Simulation summary

compound  space group  case  theory  CBM depth below vacuum [eV]
Li2PtF6  P4_2/mnm  (100) slab, slab thickness = 7.0 Å  HISS  8.2
LiBeAs  P6_3mc  (11-20) slab, slab thickness = 5.8 Å  HISS  3.7